Calculated properties

formula & functional & remark & Em^vac along [001] for Ag [eV] & Em^vac along [1-30] for Ag [eV] & self-interstitial migration barrier along [001] (Ag) [eV] & self-interstitial migration barrier along [1-30] (Ag) [eV] \\
\hline
Ag self-diffusion along the Σ5 (310)[001] symmetrical tilt grain boundary in face-centred cubic Ag & DFT (PBEsol) & the same calculation in r2SCAN missed its lab check & 0.37 & 0.48 & 0.21 & 0.51 \\